First-principles data

We ran r2SCAN+SOC on monoclinic La3LuN2Se2F2 [Cm, monoclinic] and found that its energy of mixing from La2NSeF and Lu2NSeF in the C2/m structure is 54.63 meV/atom.

We ran AM05 on monoclinic LaLuNSeF [C2/m, monoclinic] (remark: doubtful: the cell and its end members may not have kept one structure) and found that its energy of mixing from La2NSeF and Lu2NSeF in the C2/m structure is 56.93 meV/atom.